Computed values

compound; system; functional; remark; result
ZrO2(-111) (monoclinic, hydroxylated, bridging OH at 4.5 nm⁻²); "surface O atom (bonded to Zr, and to Hf of the adsorbate; 0.4 Å above the adsorbate-free surface's top heavy atom) beside the adsorbed product of the step O-H* + O-Hf(C5H5)(NMe2)2* → (O)2Hf(C5H5)(NMe2)* + HNMe2 (earlier: HfCp(NMe2)3 binds at O-H and loses NMe2 as HNMe2), coverage 0.75 per nm²"; PBEsol ΔSCF on r²SCAN+rVV10 geometries; "its lab check passed, but had no case like this; the product may have lower forms"; "core-level O 1s binding energy (from the vacuum level of the adsorbate-free surface, calibrated to one measured line) 534.42 eV; core-level O 1s binding-energy shift (relative to the substrate's own line) -0.41 eV"
gas-phase reaction [ZnCl2]2 → 2 ZnCl2; -; a collision-limit estimate on PBE0-D3(BJ); not checked against measurements; "log10 of an upper bound on the high-pressure rate constant in s⁻¹ (200 °C) 6.9; log10 of an upper bound on the high-pressure rate constant in s⁻¹ (300 °C) 8.5; log10 of an upper bound on the high-pressure rate constant in s⁻¹ (400 °C) 9.7"
Sb on Zr's site in amorphous Zr61Ni39; mean over sites; RPBE on r²SCAN geometries; "not checked against measurements; a learned potential made the glass; only 2 sites gave a value"; substitution energy (against bulk Sb and bulk Zr) -0.60 eV
HBr adsorbate on non-crystalline HfO2 with an areal density of 6.7 OH groups per nm²; coverage 0.84 per nm², reacted: split into Br (unbound) and H (on O), 1 Br-H bond opened; HSE06-D3//r²SCAN+rVV10; "not checked against measurements; one small patch, and a learned potential made the glass; other products may be lower"; reactive adsorption energy from the gas (negative if exothermic) -1.57 eV
the reaction Ti(CH3)* → Ti* + CH3* on Si-terminated TiSi(210) (axes b < c < a); -; rev-vdW-DF2; -; "Ti-C distance in the transition state (breaking bond) 3.54 Å; magnitude of the transition state's imaginary frequency (rigid slab) 27 cm-1; net Bader charge on the adsorbate in the transition state 0.24 e; zero-point correction to the forward barrier -0.03 eV"
ZnS (wurtzite), Mg content 8.33% of cation sites; stress-free, one quasi-random Zn44Mg4S48 cell; HSE; not checked against measurements; "static permittivity perpendicular to c (at fixed strain) 7.95; static permittivity along c (at fixed strain) 8.47; optical permittivity perpendicular to c 4.95; optical permittivity along c 5.04"
single Ru adatom on diamond(111), with one H on each top C atom; -; transition-state theory on PBEsol; "the same calculation in r2SCAN+rVV10 missed its lab check on barriers; it has partly or wholly broken a bond of the surface; assumes that the spin changes freely along the path; the prefactor is assumed, and may be tenfold off"; "rate per path of hopping in the easiest direction (25 °C) 8.9e+10 s⁻¹; rate per path of hopping in the easiest direction (100 °C) 2.6e+11 s⁻¹"
gas-phase dissociative electron attachment e⁻ + Ru(dmae)2 → Ru(dmae) + dmae⁻; dmae: 2-dimethylaminoethoxo; PBE0-D3(BJ)//ωB97X-D3(BJ); "not checked against measurements; a ground state's spin is unsure"; thermochemical threshold energy at 0 K 3.42 eV